First-principles data

compound, space group, case, method, minimum optical phonon frequency ω_min at the Γ point (imaginary modes negative) [1/cm]
Sc2HfCdC, P4/mmm, -, HSE06, 106.4
Sr4AsSbBr2, P2/m, -, r2SCAN, 38.14
TiTaCr4, F-43m, +1% biaxial strain in the (110) plane, r2SCAN, 173.8
Ga4AsBi3, I-42m, -, LDA, 39.71
ZrSnO4, I41/amd, -, BEEF-vdW, 68.22
HfRu2Sb2, I4/mmm, -, PBEsol, 27.37
HfZr2O, Cmmm, on the lattice of HfTi2O, MACE-MPA-0 (machine-learned potential), 165.8
ZrNi6Al, P4/mmm, at 8 GPa, PBEsol, 153.1